Simulation summary

G0W0@ωB97X-D3(BJ)//ωB97X-D3(BJ) gives gaseous GaMe(SiMe3) (name: methyl(trimethylsilyl)gallium) (remark: not checked against measurements) a binding energy of the occupied level numbered 13 from the HOMO, degenerate sets counted once of 22.0 eV, a binding energy of the occupied level numbered 14 from the HOMO, degenerate sets counted once of 22.9 eV and a binding energy of the occupied level numbered 15 from the HOMO, degenerate sets counted once of 25.3 eV.
r2SCAN predicts that an In atom (bonded to 5 O; 3.66 Å from the defect) at an O vacancy with one H 3.4 Å away (charge -1; as H on metal; the missing O was bonded to 2 In, 1 Ga and 1 Zn; the metals nearest to the vacant site are In at 1.9 Å, In at 1.9 Å, In at 2.5 Å, Zn at 2.5 Å and Ga at 3.3 Å) in amorphous In-Ga-Zn oxide (In:Ga:Zn = 3:1:1) (remark: not checked against measurements; a learned potential made the glass; metals trap two of the electrons, and in HSE06 such forms are almost never as stable as charge +1; without the cell's charged background, about 0.2 eV higher per unit of positive charge; with the core hole its sign may differ) has an initial-state contribution to the In 1s binding energy shift from the average over In atoms in the defect-free film of 0.27 eV and an initial-state In 1s core-level binding energy shift relative to the same atom in the defect-free structure of -0.19 eV.
PBEsol on r2SCAN geometries predicts that Nb diffusion via vacancies in ZrC (Fm-3m, cubic) (Zr sublattice, paired with V_Zr, rich limits at the elemental references or the onset of spontaneous vacancy formation, other compounds not considered) (remark: the same calculation in r2SCAN missed its lab check; a lower path may be missing; may be too low, as another hop didn't converge; diffusion in real samples may be far faster) has a diffusion activation energy at the equilibrium vacancy concentration under Zr-rich conditions of 12.18 eV and a diffusion activation energy at the equilibrium vacancy concentration under C-rich conditions of 11.21 eV.
HSE06-D3(BJ)//r2SCAN+rVV10 predicts that the reaction H2Se(g) → SeH* + H* (dissociative adsorption) at facing atoms of two dimer rows (bare Si and bare Si) on clean Si(001)-2x1 (lateral cell area of 2.36 nm²) (remark: not checked against measurements; a state with two lone dangling bonds may have a lower, spin-polarized form) has a reaction energy from separated reactants to product of -2.50 eV.
HSE06 ΔSCF on r2SCAN geometries predicts that a F interstitial defect neighboring a Zr-on-In substitution in cubic In2O3 (charge 0, on the In site with 6 O at 2.13 to 2.23 Å, atom: Zr with 6 O at 2.07 to 2.21 Å and 1 F at 2.12 Å, part of the defect) (remark: such values missed their lab check, which had only other elements) has a Zr 3d core-level shift with respect to Zr_In in the +1 charge state of -0.33 eV.
optB88-vdW//rev-vdW-DF2 gives CO2* on Al-terminated Ni2Al3(10-11) (remark: the same calculation in rev-vdW-DF2 missed its lab check) a surface binding energy of the adsorbate, Eb (negative if bound) of -2.00 eV and a formation energy taking H2O(g), CH4(g) and H2(g) as reference states of -0.12 eV.
PBEsol gives the band of the O-H stretch of weakly hydrogen-bonded OH bonded to Si (the lower in wavenumber of 2 such; one mode per cell) at the reacting site after the step O-H* + MoCl5 → O-MoCl4* + HCl on hydroxylated (101) face of α-cristobalite SiO2 with 4.9 OH nm⁻² present as single silanols (A_cell = 1.6 nm²) (remark: not checked against measurements; the product may have lower forms) an IR band intensity per simulation cell (electric field along the surface normal) of 220 km/mol.
r2SCAN+rVV10 predicts that the reaction O-H* + O-Sn(OH)3* → (O)2Sn(OH)2* + H2O (condensation; following O-H* + SnCl4 → O-SnCl3* + HCl and then O-SnCl3* + H2O → O-SnCl2(OH)* + HCl and then O-SnCl2(OH)* + H2O → O-SnCl(OH)2* + HCl and then O-SnCl(OH)2* + H2O → O-Sn(OH)3* + HCl; the grafted Sn is bonded to one O and two OH of the surface) on hydroxylated α-Al2O3(0001) surface with 15.3 nm⁻² of bridging OH (lateral cell size 1.37 nm²) (remark: not checked against measurements; a higher saddle may lie on the way) has an activation energy of 0.60 eV, an Ea,rev (from adsorbed products) of 0.19 eV and an overall Ea (max. rise from any state to a later state, incl. desorption) of 1.56 eV.
r2SCAN predicts that an O atom (bonded to 3 In and 1 Ga; 3.00 Å from the defect) at an O vacancy with one H 2.8 Å away (charge -1; as H on metal; the missing O was bonded to 2 In, 1 Ga and 1 Zn; the metals nearest to the vacant site are In at 1.5 Å, In at 2.1 Å, Zn at 2.2 Å, Ga at 2.2 Å and Ga at 3.4 Å) in non-crystalline In–Ga–Zn oxide with [In]:[Ga]:[Zn] = 3:1:2 (remark: not checked against measurements; a learned potential made the glass; metals trap two of the electrons, and in HSE06 such forms are almost never as stable as charge +1; without the cell's charged background, about 0.2 eV higher per unit of positive charge; with the core hole its sign may differ) has an initial-state contribution to the O 1s binding energy shift from the average over O atoms in the defect-free film of -0.12 eV and an initial-state O 1s core-level binding energy shift relative to the same atom in the defect-free structure of 0.09 eV.
PBEsol on r2SCAN geometries gives Y migration by the vacancy mechanism in RuSi (Pm-3m) (on Ru's site, paired with a vacancy of Ru, rich limits set by the pure elements or spontaneous vacancies, ignoring other compounds) (remark: the same calculation in r2SCAN missed its lab check; may not be converged with the cell's size; an upper bound; diffusion in real samples may be far faster) a diffusion activation energy at the equilibrium vacancy concentration under Ru-rich conditions of 4.37 eV and a diffusion activation energy at the equilibrium vacancy concentration under Si-rich conditions of 3.44 eV.
PBEsol predicts that the band of the C-H stretch of CH3 bonded to N (the lower in wavenumber of 2 such; one mode per cell) at the reacting site after the step Hf(NEtMe)4 → Hf(NEtMe)3* + NEtMe* on adsorbate-free Ge(100) with tilted dimers in a p(2×2) arrangement (A_cell = 1.3 nm²) (remark: not checked against measurements; another conformer than in r2SCAN+rVV10; the product may have lower forms) has an IR band intensity per simulation cell (electric field along the surface normal) of 3.1 km/mol.
LAK predicts that La_Hf in the TiN(001)/m-HfO2(010)/TiN(001) stack with 7.5 excess O per nm² (in monoclinic HfO2, 10.8 Å from the outermost electrode layer at interface 2, site with 7 O nearest neighbours, areal density 9.4×10¹³ cm⁻²) (remark: one site in one model) has a defect charge state with EF aligned to the electrode Fermi level of -1 e, an electrons donated by the defect to the electrode (Bader) of -0.32 and a Q_Bader(La) of 2.17 e.
rev-vdW-DF2 predicts that Ir(100) with adsorbed cyclo-C(CO)CHCHCHCH has an adsorption zero-point energy difference, adsorbed minus free state of 0 eV, a net QTAIM charge on the adsorbate of -0.22 e, a ΔΦ_ads at an area of 1.19 nm² per adsorbate of -0.59 eV and a harmonic ν_max of the adsorbate of 3111 cm⁻¹.
PBEsol ΔSCF on r2SCAN+rVV10 geometries predicts that a surface N atom (bonded to 2 Si, and to Cl of the adsorbate; 0.3 Å below the adsorbate-free surface's top heavy atom) beside reacted ClF3 (split into Cl (on N) and 3 × F (on Si)) on bare (0001)-oriented β-Si3N4 surface (areal coverage of 0.67 per square nanometer) (remark: its lab check passed, but had no case like this; the surface is metastable, as it has a lower form; other products may be lower) has a N 1s core ionization energy (relative to the vacuum level of the surface with no adsorbate, calibrated using one experimental peak) of 404.46 eV and a ΔEB(N 1s) relative to the substrate line of 1.65 eV.
rev-vdW-DF2 gives NO on acac-precovered Rh(111) (1.9 acac/nm²) (1.57 nm² cell, acac: acetylacetonate) a net QTAIM charge on the adsorbate of -0.51 e, a change in work function due to adsorption of 0.10 eV and a harmonic ν_max of the adsorbate of 1464 cm⁻¹.
HISS gives a Ti-on-La substitution in hexagonal La2O3 (P-3m1, trigonal) (net spin moment: 1 μB for charge 0, 0 μB for charge -1, metastable defect configuration for charge -1) (remark: a lower electronic state was found) a mass-weighted structural difference ΔQ = (Σ mi ΔR_i²)^½ between charge states 0 and -1 of 2.83 amu^½ Å and a maximum displacement of any atom between the q = 0 and q = -1 geometries of 0.15 Å.
r2SCAN gives a Ga atom (bonded to 4 O at 1.78 to 1.97 Å) in indium gallium oxide (amorphous, 1 In per 2 Ga) (non-defective cell, melt-quench realization 8) (remark: such values missed their lab check; a learned potential made the glass) a NQCC C_Q for Ga-71 of -29.2 MHz and an asymmetry parameter η of the electric field gradient tensor of 0.11.
RPBE ΔSCF on r2SCAN+rVV10 geometries gives a Br atom (in Br2Si; bonded to Si, and to Ti of the surface; one of 2 alike) of reacted SiBr4 (split into Br2Si (on Si and Ti) and 2 × Br (on Ti)) on bare TiSi2 (001) substrate (C54 phase) (areal coverage of 0.64 per square nanometer) (remark: its lab check passed, but had no case like this; the thin slab distorts; the surface is metastable, as it has a lower form; other products may be lower) an EB(Br 3d5/2) (EF = 0, calibrated to one experimental line) of 69.52 eV.
HSE06 ΔSCF on r2SCAN geometries gives an O atom (neighbours Ga at 1.87 Å (which has 4 O), Ga at 1.98 Å (4 O), Zn at 2.05 Å (3 O), In at 2.18 Å (5 O); 2.54 Å from the defect) at an O vacancy (charge 0; the missing O was bonded to 2 In, 1 Ga and 1 Zn; nearest metals Zn at 1.7 Å, Ga at 1.7 Å, In at 2.4 Å, In at 2.4 Å and Ga at 3.3 Å) in non-crystalline In–Ga–Zn oxide with [In]:[Ga]:[Zn] = 4:1:1 (remark: not checked against measurements; a learned potential made the glass) a XPS chemical shift ΔEb of the O 1s level relative to its mean in the defect-free film of 0.96 eV.
RPBE on rescaled r2SCAN geometries predicts that the bound F–vacancy pair, with the vacancy on the Nb site, in NbN (P-6m2, hexagonal) (F adjacent to 2 Nb and 4 N) (remark: not checked against measurements) has an Eb of interstitial F to the vacancy (no ZPE, Eb > 0 for attraction) of 2.78 eV and a F–vacancy binding energy (relative to interstitial F, positive for attraction, with r2SCAN ZPE correction) of 2.80 eV.
ωB97X-D3(BJ) predicts that the reactant complex of the gas-phase ligand exchange TaH2F3 + BH3 → TaH3F2 + BH2F (singlet) has an interatomic distance R(Ta-F) for the bond cleaved during the reaction of 1.87 Å, a Ta-F Mayer bond order (bond broken by the reaction) of 1.06, an interatomic distance R(B-H) for the bond cleaved during the reaction of 1.26 Å, a B-H Mayer bond order (bond broken by the reaction) of 0.64, a distance between the Ta and H atoms that become bonded in the reaction of 2.06 Å and a Mayer bond order (MBO) of the Ta–H bond created during the reaction of 0.32.
RPBE gives Cr diffusion in bulk hcp Ru (remark: the same calculation in r2SCAN missed its lab check) a migration energy of the substitutional chromium–ruthenium vacancy complex of 1.91 eV.
r2SCAN+rVV10//rev-vdW-DF2 predicts that the loss of one I atom from adsorbed SiFI to the Si/Ti-terminated Ti5Si3(0001) surface, leaving SiF* and I* (remark: the same calculation in rev-vdW-DF2 missed its lab check; run without spin, with rev-vdW-DF2's change with spin added; the program warned about an electronic state; the barrier may be far too high, as the top wasn't joined to the reactant; no saddle, as the path falls straight to the products) has an E_max(proposed path) − E(adsorbed reactant) of 0.77 eV.
RPBE//rev-vdW-DF2 predicts that TiCpCl3 adsorbed on Al-terminated γ-TiAl(110) precovered with 7.3 CH3 per nm² (lateral cell area: 1.37 nm²) (remark: the same calculation in rev-vdW-DF2 missed its lab check on clean surfaces; the surface itself rearranges; may include the slab's own magnetism; the layer rearranges into a lower form than its reference) has a surface binding energy of the adsorbate, Eb (negative if bound) of 0.55 eV and an adsorption energy penalty vs. the clean surface (positive = weaker binding) of 0.77 eV.